Mo on Hf's site in monoclinic HfO2 (P21/c) (net spin 2 μB at charge -2 and 1 μB at charge -3) was studied in DD-r²SCAN (remark: one charge is never the lowest (negative U); the carrier changes its orbital on the way; from an extrapolated curve; such barriers missed their lab check, and real ones can be far lower), where its height of the crossing point above the initial-state minimum in the configuration coordinate diagram, electron capture at q = -2 equals 0.27 eV and its ΔEb for e⁻ capture (Marcus), initial charge state -2 equals 0.23 eV.
the reaction Mo(N(CH3)2)* → Mo(CH3NCH2)* + H* on Mo(321) was studied in harmonic transition-state theory on RPBE//rev-vdW-DF2, where its log10 of the forward rate constant in s⁻¹ at 200 °C equals 7.9, its log10 of the forward rate constant in s⁻¹ at 300 °C equals 8.7, its log10 of the forward rate constant in s⁻¹ at 400 °C equals 9.3 and its log10 of the reverse rate constant in s⁻¹ at 300 °C, per site at unit coverages equals 2.2.
The reaction N-InMe2* + NH3 → N-InMe(NH2)* + CH4 (co-reactant's ligand exchange; following N-H* + InMe3 → N-InMe2* + CH4; the grafted In is bonded to one N and two NH2 of the surface) on β-Si3N4(0001) terminated with 6.0 NH2 and 6.0 NH groups per nm² (lateral cell area of 1.50 nm²) was studied in transition-state theory on ωB97M-V//r²SCAN+rVV10 (remark: r2SCAN+rVV10 missed its lab check on barriers), where its log10 of the rate constant in s⁻¹ from the adsorbed state at 300 °C equals 0.5 and its log10 of the rate constant in s⁻¹ from the adsorbed state at 400 °C equals 2.2.
Within scalar-relativistic LDA, a free pair of neutral mercury and thallium atoms (b = 0 trajectory on the lowest electronic state found, as a function of relative translational energy) (remark: not checked against measurements) is found to have a turning-point distance for a collision energy of 300 eV of 1.067 Å, a turning-point distance for a collision energy of 1000 eV of 0.808 Å and a turning-point distance for a collision energy of 3000 eV of 0.605 Å.
the gas-phase association complex of CH3C(O)OH and cyclo-(NHSiH2NHSiH2) preceding formation of CH3C(O)OSiH2NHSiH2NH2 (singlet; second reactant: a molecular model of a silazane ring of two Si; surface modeled: silicon nitride) was studied in r²SCAN-D4//ωB97X-D3(BJ) (remark: not checked against measurements; a structure keeps a stray imaginary mode), where its ΔH_298 with respect to the isolated reactants equals -38.0 kJ mol⁻¹.
An In atom (neighbours O at 2.05, 2.11, 2.19, 2.21, 2.27 and 2.39 Å; nearest metal Ga at 2.99 Å) in amorphous In-Ga-Zn oxide (In:Ga:Zn = 1:3:2) (defect-free, quenched sample 2) was studied in r²SCAN ΔSCF (remark: not checked against measurements; a learned potential made the glass), where its In 3d XPS binding energy shift vs. the mean over In atoms in the defect-free film equals -0.34 eV.
Ti(HN(CH3)2)(N(CH3)2)(NH) adsorbed on N/Ti-terminated TiN(100) was studied in rev-vdW-DF2, where its closest Ti(ads)–N(surf) contact equals 1.97 Å, its minimum Ti(ads)-Ti(surf) bond distance equals 2.83 Å, its closest N(ads)–Ti(surf) contact equals 2.16 Å, its r_max(Ti–N), adsorbate-internal bonds equals 2.25 Å and its r_max(C–N), adsorbate-internal bonds equals 1.48 Å.
Within r²SCAN+rVV10, the band of the rock of CH3 bonded to N (mixed with the umbrella of CH3 bonded to Si; the highest in wavenumber of 4 such; one mode per cell) at the reacting site before the step O-H* + O-SiMe2(NMe2)* → (O)2SiMe2* + HNMe2 (earlier: SiMe2(NMe2)2 binds at O-H and loses NMe2 as HNMe2) on a-SiO2 with 4.1 surface OH sites per nm² (A_cell = 1.5 nm²) (remark: one small patch, and a learned potential made the glass) is found to have a relative weight of the specified vibration in the band of 39 %.
Within CCSD(T)//ωB97X-D3(BJ), the reaction BaF2(g) + e⁻ → BaF⁻(g) + F(g) (remark: not checked against measurements) is found to have a thermochemical threshold Eth(0 K) of 5.15 eV.
Within PBEsol on r²SCAN+rVV10 geometries, perovskite SrTiO3 with 1 Al for Ti and 1 Ta for Ti in 8 formula units (lowest arrangement found, stress-free, space group Pm, pseudocubic axes a ≤ b ≤ c) (remark: not checked against measurements) is found to have a ⟨Z*aa⟩ of Ta of 7.95 e, an average Born effective charge of Ta along the b axis of 7.96 e, a mean cc component of the Born effective charge tensor of Ta of 6.17 e, a ⟨Z*aa⟩ of Al of 4.09 e, an average Born effective charge of Al along the b axis of 4.09 e and a mean cc component of the Born effective charge tensor of Al of 3.88 e.
Within DFT-r2SCAN, a Zn atom (bonded to 4 O at 1.88 to 2.15 Å) in amorphous In-Ga-Zn-O (In:Ga:Zn = 4:2:3) (defect-free, melt-quenched sample 5) (remark: such values missed their lab check; a learned potential made the glass) is found to have a C_Q(⁶⁷Zn) of -29.3 MHz and an EFG tensor asymmetry of 0.43.
electron-attachment-induced NCO loss from gas-phase SiF3(NCO) giving SiF3⁻ was studied in B2GP-PLYP-D3(BJ)//ωB97X-D3(BJ) (remark: not checked against measurements), where its thermochemical threshold Eth(0 K) equals 3.24 eV.
an isolated pair of neutral P and Os atoms (lowest electronic state found, positive if the Os end is positive) was studied in scalar-relativistic r²SCAN, where its dipole at 2 Å internuclear separation equals 0.69 D.
Within r²SCAN+rVV10, a free-standing (01-11) film of 6 cation layers cut from hexagonal (P-3m1) La2O3 (hkl for a 3.9 × 3.9 × 6.1 Å cell, ε_biax = -2%, bare) (remark: not checked against measurements) is found to have a mean Bader charge of the cations in cation layer 1, counted inward from the surface and averaged over the two faces of 2.07 e, a mean Bader charge of the cations in cation layer 2, counted inward from the surface and averaged over the two faces of 2.08 e and a mean Bader charge of the cations in cation layer 3, counted inward from the surface and averaged over the two faces of 2.07 e.
Within optB88-vdW//rev-vdW-DF2, cubic CoSi2 (331) (Fm-3m) (outer planes as cut: Si/Si/Co/Si at depths of 0.0/0.6/0.9/1.2 Å) (remark: not checked against measurements) is found to have a surface energy σ (at mid-range chemical potentials) of 1.91 J/m^2.
polar orthorhombic (Pca21) ZrO2 with Ga on 12.5% of the cation sites and F on 6.25% of the anion sites (stress-free, one quasi-random Zr28Ga4O60F4 cell, uniform polarization reversal through the tetragonal structure) was studied in DFT (LDA) (remark: not checked against measurements), where its ferroelectric switching energy barrier equals 39.9 meV per formula unit, its energy of the switched state referenced to the as-built state, dopants staying on the same sites equals 39.2 meV per formula unit and its half the switched polarization along c equals 40.3 μC/cm2.
Within HSE06-D3(BJ)//r²SCAN+rVV10 with a ωB97M-V cluster correction, the reaction GeH3* + H* → GeH2* + H2(g) (elimination from an adsorbed fragment; the group's H leaves with the other site's H) at two bonded surface atoms (Si-GeH3 and Si-H) on otherwise H-covered Si(110) (1.25 nm² cell) (remark: not checked against measurements; may be too high, as the path was followed without spin; the path's product lies well above the lowest) is found to have a backward barrier from the adsorbed products of 0.23 eV.
Within rev-vdW-DF2, C2 on Ni/Si-terminated NiSi(111) (remark: this method missed its lab check) is found to have a ΔE_form (ref. CH4(g) and H2(g)) of 3.58 eV.
Within r²SCAN+rVV10, wurtzite AlN with Be on 2.08% of the cation sites and O on 2.08% of the anion sites (stress-free, Al47BeN47O SQS supercell, one configuration) (remark: this method missed its lab check) is found to have a k_t² of 7.0 %.
Within r²SCAN+rVV10, a free-standing (100) slab of polar orthorhombic (Pca21) ZrO2 with 6 cation layers (polar axis c, 1×2 cell, bare, doped with 1 Ti for Zr per 51 Å² cell, dopants in the second cation layer) (remark: not checked against measurements; the doped film is only metastable) is found to have a dopant solution energy (rutile TiO2 consumed, monoclinic ZrO2 formed) of 0.037 eV per Ti and a vacuum-level offset of the doped film minus that of the undoped film (dopant-side face relative to the opposite face) of -0.01 eV.
A Ru_Al center in alpha-Al2O3 (most stable geometry for each charge state) was studied in DFT-HSE06 (remark: not checked against measurements), where its (+/0) charge transition level above the VBM equals 2.71 eV, its pressure dependence of the (+1/0) level above EV, d(ET − EV)/dP equals 2 meV/GPa and its pressure coefficient of EC − ε(+1/0) equals 49 meV/GPa.
F⁻ production by DEA to gas-phase C2F5CN with CF3CFCN as the neutral fragment (parent molecule: pentafluoropropionitrile) was studied in B2GP-PLYP-D3(BJ)//ωB97X-D3(BJ) (remark: not checked against measurements), where its thermochemical threshold Eth(0 K) equals 1.13 eV.
Within PBEsol + harmonic transition-state theory on rescaled r²SCAN geometries and vibrations, O migration by the interstitial mechanism in Ir (Fm-3m) (under 1 bar of O2, as if the solution stayed dilute and no compound formed) (remark: the same calculation in r2SCAN missed its lab check on diffusivities) is found to have a base-10 logarithm of the permeability in atoms per meter per second at 100 °C of -46.6, a base-10 logarithm of the permeability in atoms per meter per second at 400 °C of -17.8 and a base-10 logarithm of the permeability in atoms per meter per second at 800 °C of -4.5.
the aqueous conversion of [Mn(C3H4N2)(H2O)5]²⁺ (octahedral, sextet, ligand bound by 1 ring N, protonated at ring N) to [Mn(C3H4N2)(H2O)6]²⁺ (pentagonal bipyramidal, sextet, ligand bound by 1 ring N, protonated at ring N) (balanced by liquid water; ligand, in any protonation state: imidazole) was studied in ωB97M-V/SMD//B3LYP-D4 with 12 explicit outer waters and a learned potential's vibrations (remark: not checked against measurements; unsure by about 10 kJ/mol), where its standard Gibbs energy change at 25 °C equals 35.0 kJ mol⁻¹.
Within transition-state theory on rev-vdW-DF2//r²SCAN+rVV10 (no better than guessing on published processes), the initial uptake of tricarbonyl(2,3-dimethylbutadiene)ruthenium with no inhibitor on bare Ru(0001) vs. monoclinic ZrO2(-111) hydroxylated to 4.5 nm⁻² bridging OH (p_precursor = 10 Pa) (remark: this method missed its lab check on sticking probabilities; first steps on ideal surfaces, not a film's selectivity; the limits are for a further step that takes 1 s or no time; this approach missed its lab check on selectivity; uptake on Ru(0001) may be too high) is found to have a minimum log10 ratio of the uptake rate on Ru(0001) to that on ZrO2 at 150 °C of 10.9, a minimum log10 ratio of the uptake rate on Ru(0001) to that on ZrO2 at 250 °C of 10.2, a minimum log10 ratio of the uptake rate on Ru(0001) to that on ZrO2 at 350 °C of 9.7, a log10(uptake rate on Ru(0001) / uptake rate on ZrO2) at 150 °C, upper limit of 15.5, a log10(uptake rate on Ru(0001) / uptake rate on ZrO2) at 250 °C, upper limit of 13.7 and a log10(uptake rate on Ru(0001) / uptake rate on ZrO2) at 350 °C, upper limit of 12.4.
SiH3I_ad → SiH3_ad + I_ad on PtSi (011) (Si-terminated, axes b < a < c) was studied in optB88-vdW//rev-vdW-DF2 (remark: the same calculation in rev-vdW-DF2 missed its lab check), where its energy barrier for the surface reaction from the adsorbed initial state equals 0.14 eV and its transition-state energy relative to the gas-phase reactant equals -0.38 eV.
A Fe_Mo center in tetragonal MoSi2 (I4/mmm) was studied in r²SCAN + defect scattering theory (remark: not checked against measurements; only the initial slope, as a whole at.% may add far less; the functionals differ widely), where its orientationally averaged specific residual resistivity (dilute limit) equals 42.4 μΩ cm per at.%, its Δρ0,a/c in the dilute limit equals 57.0 μΩ cm per at.% and its Δρ0,c per at.% in the dilute limit equals 13.4 μΩ cm per at.%.
the electron-induced loss of a singly charged bromine cation from gas-phase SiBrI3 leaving neutral SiI3 and 2 free electrons was studied in PBE0-D3(BJ)//ωB97X-D3(BJ) (remark: not checked against measurements), where its thermochemical threshold Eth(0 K) equals 15.25 eV.
Within PBE0-D3(BJ)//ωB97X-D3(BJ), gaseous SiMe(NEt2) (name: (diethylamido)(methyl)silicon) (remark: not checked against measurements) is found to have an IE_v of 7.69 eV and an adiabatic IP of 7.20 eV.
a Ga dangling bond (backed by three N) near the interface of Si3N4 on the polar faces of GaN (0.6 Å into the GaN from interface 1, the Ga face, (0001), of GaN against Si3N4, total charge 0, reaction: Ga• + H2O → Ga-OH + H) was studied in RPBE (remark: one path at one site in one model; the bonds that change differ from those named; the released atom ends up bonded, not free; not checked against measurements), where its saddle-point energy relative to the neutral dangling bond and H2O at infinite separation equals 1.62 eV.
Within r²SCAN on HSE06 geometries, the H_i-V_C complex in cubic diamond (C) (charge -2, spin 1/2, about Cs symmetry, nucleus: C with 1 H at 1.10 Å and 3 C at 1.51 to 1.52 Å, 2.71 Å from the atom with the most spin) (remark: in a test radical the isotropic part was over 25% off the all-electron value) is found to have a carbon-13 contact hyperfine coupling of -7.80 MHz and a b(¹³C) (where A∥ = a + 2b) of -0.61 MHz.
Within DFT-HSE06, a K_Al center in wurtzite AlN (most stable geometry for each charge state) (remark: not checked against measurements) is found to have a lowest principal value of the defect elastic dipole, q = -1, Fermi energy at the valence-band maximum (expansion positive) of 12.9 eV, a middle principal elastic dipole moment at charge -1, Fermi level at VBM (sign convention: positive expands the crystal) of 25.3 eV and a highest principal component of the elastic dipole tensor, P_max (charge state -1, Fermi level at the valence band maximum, positive for expansion of the host) of 27.2 eV.